Calculated properties

When the initial uptake of tricarbonyl(trimethylenemethane)ruthenium after the inhibitor butanal (100 Pa; a layer with a one-molecule gap in each cell wherever it stays) on clean C54-TiSi2(001) relative to a-SiO2 with a surface coverage of 4.1 OH nm⁻² (10 Pa precursor partial pressure) is calculated with transition-state theory on rev-vdW-DF2//r2SCAN+rVV10 (no better than guessing on published processes) (remark: this method missed its lab check on sticking probabilities; first steps on ideal surfaces, not a film's selectivity; one patch of a glass that a learned potential made; the reference surface relaxed to a lower form; the slab has a lower form; this approach missed its lab check on selectivity; uptake on TiSi2(001) may be too low), the log10 of the uptake rate ratio, TiSi2(001) versus SiO2, 150 °C is -12.0.